crystal	symmetry	case	functional	remark	average DOS within approximately ±0.4 eV of the Fermi level [states/eV per atom]
Ni3Au3Te8	R-3m	Bi substituting for Au (6-fold site), 1 in 6	SOGGA	-	0.595
Cu2CaO3	Pmmn	Mg_{Cu} defect, 1 out of 16	r²SCAN+SOC	-	0.288
Pd6SnBi2	Cm	Ga substituting for Sn, 1 in 4	BEEF-vdW	-	0.401
Ti3ZrHf2N6	P3m1	substitutional vanadium on the Hf site (site 2 of 2), 1 out of 8	HSE06 hybrid DFT	doubtful: the average over energy may be far from the value at the Fermi level itself, and can even change the other way	0.249